Simulation summary

An O atom (bonded to 2 Ga and 1 Zn at 1.82 to 1.94 Å) in low-density amorphous structure of InGaZnO4 at 5.53 grams per cubic centimetre (melt-quench model no. 1, without defects) was studied in LAK on r²SCAN geometries (remark: such values missed their lab check; a learned potential made the glass), where its quadrupole coupling C_Q of ¹⁷O equals 4.37 MHz.
The reaction [CH3O3S]* + HfCl4 → Cl* + [CH3O3S]HfCl3 at a full inhibitor layer of methanesulfonic acid (bound by MeSO3H + OH* → CH3SO3* + H2O; 3.4 per nm²), less one molecule per cell, on amorphous SiO2 with 4.1 OH per nm² (1.45 nm² cell) was studied in optB88-vdW//r²SCAN+rVV10 (remark: not checked against measurements; one patch of a glass that a learned potential made; the separated products may be too high; the slab has a lower form), where its reaction energy (from the separated reactants to the separated products) equals 0.37 eV.